When PbMgTeO6 (space group P321) is calculated with HSE06, the calculated smallest direct gap is 2.72 eV.